DFT results

Task: estimate the r2SCAN, with a core hole result for triclinic Ca15Ge8SiO32 (P1, no. 1) (element: Ge).
Answer: site-averaged germanium 3d5/2 XPS binding energy calculated with a core hole 29.50 eV and range of Ge 3d5/2 core-level binding energies across sites 0.93 eV

Q: What does r2SCANh give for triclinic Sr2MnGe3P6O24 (P-1, no. 2) (remark: the magnetic order is undecided)?
A: The magnetic moment is 0.1 μB/atom.

Q: What does r2SCAN+U give for tetragonal gold chromium oxide (Au2Cr3O12) (I41/a, no. 88)?
A: The ΔEf is -1.1 eV/atom.

Q: What does r²SCAN give for trigonal RuSnTi7La8Sb7O48 (P312, no. 149)?
A: The volume is 14 Å^3/atom.

Q: What does r²SCAN give for Be9C3N2 (P2/m)?
A: The magnetic moment is 0.0 μB/atom.

Task: estimate the r²SCAN result for hexagonal scandium niobium aluminum boride (ScNb2AlB4) (P63/mmc, no. 194).
Answer: volume 12 Å^3/atom

Task: estimate the r²SCAN result for the (013) surface plane of orthorhombic niobium nitride (Nb2N3) (Pnma, no. 62).
Answer: work function φ 4.4 eV

Task: estimate the r2SCAN+rVV10 result for tetragonal barium aluminum telluride (BaAl2Te4) (P4/nbm, no. 125).
Answer: density 4.75 g/cm^3, energy relative to the most stable decomposition products -70 meV per atom and cohesive energy 3.88 eV/atom

Task: estimate the r²SCAN result for monoclinic GdBa35Ge16O4 (Pm, no. 6) (remark: the magnetic order is undecided).
Answer: magnetic moment 0.1 μB/atom

Task: estimate the r²SCAN result for orthorhombic zinc gallium tantalum nitride (Zn2GaTaN4) (Pmn21, no. 31).
Answer: ΔEf -0.7 eV/atom

Q: What does RPBE give for the (111) surface plane of tetragonal nickel iridium phosphide (NiIrP) (P4/nmm, no. 129) (slab: large)?
A: The RPBE-calculated hydrogen adsorption energy ΔE_H* is -0.57 eV, the RPBE-calculated sulfur adsorption energy ΔE_S* is -1.83 eV and the hydrogen adsorption energy minus sulfur adsorption energy calculated with the RPBE functional is 1.26 eV.

Q: What does r²SCAN give for rhombohedral Y2ScPt2 intermetallic (R-3, no. 148)?
A: The volume is 23 Å^3/atom.

Q: What does DD-r2SCANH with spin-orbit coupling give for triclinic Zr16Hf4O37S (P1, no. 1)?
A: The calculated energy band gap is 2.6 eV.

Task: estimate the r²SCAN result for MgAl4GeN6 (P21).
Answer: ΔEf -1.3 eV/atom

Task: estimate the r²SCAN result for NbNi6Be (Pm-3m).
Answer: density 8.61 g/cm^3, energy relative to the most stable decomposition products 46 meV per atom, cohesive energy 4.98 eV/atom and Fermi-level density of states 0.33 per eV per atom

Q: What does HSE give for Be2V2O7 (P-1)?
A: The calculated smallest direct gap is 2.93 eV.